Computed values

At the ωB97X-D3(BJ) level, the MoF₄ + SiH₃F abstraction channel of the gas-phase MoF₅ + SiH₃ reaction shows a charge on Mo in the first product from Hirshfeld population analysis of 1.01 e, a Si-F bond length in the second product (bond formed by the reaction) of 1.61 Å, a Si-F Mayer BO (bond formed, product 2) of 1.06 and a Hirshfeld charge on Si in the second product of 0.43 e.
According to ωB97X-D3(BJ), the MoCl₃ + SiH₃Cl abstraction channel of the gas-phase MoCl₄ + SiH₃ reaction has a charge on Mo in the first product from Hirshfeld population analysis of 0.56 e, a Si-Cl bond length in the second product (bond formed by the reaction) of 2.05 Å, a Si-Cl Mayer BO (bond formed, product 2) of 1.13 and a Hirshfeld charge on Si in the second product of 0.34 e.
According to ωB97X-D3(BJ), the MoO₂Cl + SiH₃Cl abstraction channel of the gas-phase MoO₂Cl₂ + SiH₃ reaction has a charge on Mo in the first product from Hirshfeld population analysis of 0.86 e, a Si-Cl bond length in the second product (bond formed by the reaction) of 2.05 Å, a Si-Cl Mayer BO (bond formed, product 2) of 1.13 and a Hirshfeld charge on Si in the second product of 0.34 e.
According to ωB97X-D3(BJ), the MoO₂I + CH₃I abstraction channel of the gas-phase MoO₂I₂ + CH₃ reaction has a charge on Mo in the first product from Hirshfeld population analysis of 0.79 e, a C-I bond length in the second product (bond formed by the reaction) of 2.12 Å, a C-I Mayer BO (bond formed, product 2) of 1.05 and a Hirshfeld charge on C in the second product of -0.12 e.